DFT results

Q: What does DFT-HSE06 give for BiS3SbSe (space group C2/m, #12)?
A: The calculated bandgap energy is 1.37 eV.